Simulation summary

When trigonal BaNb2O8Ti [P-3m1] is calculated with HSE, the computed electronic band gap is 4.6 eV.

We ran PET-OMAD-S+D3(BJ) (machine-learned potential) on orthorhombic titanium orthosilicate [Cmmm] and found that its VRH shear modulus G is 140.2 GPa, its E_VRH is 356.2 GPa, its isotropic Poisson ratio (VRH) is 0.270, its longitudinal sound velocity vl (polycrystalline) is 10.15 km/s, its polycrystalline transverse sound velocity is 5.694 km/s and its Debye temperature ΘD from the average sound velocity is 908.5 K.

We ran r²SCAN on hexagonal GeRuV [P-6m2] and found that its formation enthalpy is -0.2 eV/atom.

We ran GGA-PBEsol on tetragonal Pb4Se2Te3Zn [I-4m2] (cell parameters taken from ZnHg4Se2Te3) and found that its lowest zone-centre optic mode frequency (negative when imaginary) is -68.98 cm⁻¹.

We ran HSE06+D3(BJ) on C2ClNO [P-1] (at 3 GPa) and found that its computed smallest direct gap is 4.602 eV.

When WNb2Mo5 [I4/mmm] is calculated with LDA (VWN), the N(E) within ~0.2 eV of EF is 0.499 states/eV per atom.

We ran AM05 on orthorhombic CoFeMn2Ni8 [Fmmm] (remark: not the ground state; doubtful: it includes the strain energy of another functional's geometry) and found that its formation enthalpy is 0.0 eV/atom.

When rhombohedral CoF6Rh [R-3] is calculated with PET-OMat-S (machine-learned potential), the elastic stiffness c44 is 42.92 GPa, the isotropic Poisson ratio (VRH) is 0.156, the longitudinal sound velocity vl (polycrystalline) is 3.926 km/s, the polycrystalline transverse sound velocity is 2.506 km/s and the Debye temperature ΘD from the average sound velocity is 349.0 K.

When TiO2 (phase not stated) is measured, the static permittivity is 90 (ceramic, at 1 MHz). When baddeleyite-type titanium(IV) oxide is calculated with r²SCAN, the static εr is 26.

When cubic Ba2NiO6Te [Fm-3m] is calculated with PBEsol+DMFT (remark: not the ground state), the largest paramagnetic-state d-shell local moment at long times is 1.868 Bohr magnetons and the largest instantaneous d-shell magnetic moment is 1.905 Bohr magnetons.

We ran GGA-PBEsol on monoclinic Al3AsIn3P5 [Cm] and found that its bulk modulus B0 is 74 GPa.

When tetragonal zinc selenate [I4_1/a] is calculated with r²SCAN+rVV10 (remark: without LO-TO splitting), the highest Γ-point phonon frequency is 841 cm⁻¹.

When K2PbGeBr6 [R3] (at 6 GPa) is calculated with r²SCAN+rVV10, the computed electronic band gap is 2.9 eV.

We ran DFT-LDA on hexagonal CaNiZn4 [P-6m2] and found that its N(E) within ~0.2 eV of EF is 0.490 states/eV per atom.

In experiments on SnO2 (P42/mnm), the formation enthalpy is -138.7 kcal/mol (298 K, CO/CO2 equilibrium). We ran HSE on SnO2 [I-4] and found that its formation enthalpy is -1.3 eV/atom.

We ran r²SCAN on tetragonal Cs2GeHgSe4 [I-42m] (uniaxial strain ∥ [110]: -2.4%) and found that its E_strained − E_unstrained is 0.996 meV/atom and its uniaxial stress (tension positive) is -0.400 GPa.

When orthorhombic K2PdS2 [Immm] is calculated with optB88-vdW, the volume is 24 Å³/atom.

We ran GGA-PBEsol on tetragonal AlCuPtTi [P4_2/mmc] and found that its formation enthalpy is -0.5 eV/atom.

We ran HISS on tetragonal InMg3N3 [P4/mmm] and found that its N(E) within ~0.2 eV of EF is 0.275 states/eV per atom, its VRH shear modulus G is 34.09 GPa, its E_VRH is 92.47 GPa, its elastic stiffness c11 is 144.7 GPa, its elastic stiffness c12 is 109.2 GPa and its elastic stiffness c13 is 42.73 GPa.

When rhombohedral zirconium disulphide [R-3m] (biaxial ε∥ = -3%, (0001) plane) is calculated with vdW-DF2, the volume is 24 Å³/atom.

We ran vdW-DF3-opt1 on orthorhombic Al2BiGa2P2Sb [Pmm2] and found that its computed electronic band gap is 0.0 eV.

We ran AM05 on orthorhombic Al2GaInPSb3 [Amm2] and found that its volume is 28 Å³/atom.

We ran DFT-LDA on chalcopyrite-type zinc tin antimonide (biaxial ε∥ = +3.6%, (001) plane) and found that its volume is 31 Å³/atom.

When rhombohedral LaO9Sr3Y3 [R3] is calculated with HSE, the computed electronic band gap is 5.0 eV.

We ran r²SCAN+D3(BJ)-ATM on rhombohedral As2Ga2In5P5 [R3m] (biaxial ε∥ = +0.75%, (0001) plane) and found that its volume is 25 Å³/atom.

We ran BEEF-vdW on tetragonal NOTa [I4_1md] (biaxial ε∥ = -1.5%, (001) plane) and found that its E_strained − E_unstrained is 7.128 meV/atom and its ⟨σ∥⟩ (tension positive) is -5.470 GPa.

When tetragonal InNdOSe2 [P4/nmm] is calculated with r²SCAN, the formation enthalpy is -2.0 eV/atom.

When rhombohedral AlAs3Ga4P2 [R3m] is calculated with DFT-LDA (remark: doubtful: it includes the strain energy of another functional's geometry), the formation enthalpy is -0.4 eV/atom.

When tetragonal Au5Li [P4/mmm] is calculated with MACE-MPA-0 (machine-learned potential), the volume is 17 Å³/atom.

When rhombohedral LaO6Ra2Sb [R-3] (cell parameters taken from Ra2LaBiO6) is calculated with optB88-vdW, the computed smallest direct gap is 3.185 eV.

We ran r²SCAN+rVV10 on beta-diarsenic tritelluride [R-3m] (biaxial ε∥ = +0.8%, (0001) plane) and found that its E_strained − E_unstrained is 0.988 meV/atom and its ⟨σ∥⟩ (tension positive) is 0.715 GPa.

When tetragonal AgFLi2O4S [P-42m] is calculated with SevenNet-l3i5 (machine-learned potential), the frequency of the highest optical mode at Γ in the computed cell is 1011 cm⁻¹.